At the r2SCAN+rVV10 level, acetylacetone (enol) adsorbed on α-cristobalite SiO2(101) with 4.9 Cl per nm² (coverage 0.61 per nm², intact) shows a shortest nonbonded distance from adsorbate H to surface O of 2.47 Å and a largest change in O-H bond length on adsorption of -0.017 Å.